compound, space group, theory, lowest optical phonon at the zone centre (negative if imaginary) [cm⁻¹]
rhombohedral In2Al5Sb7, R3m, DFT-PBEsol, 24.28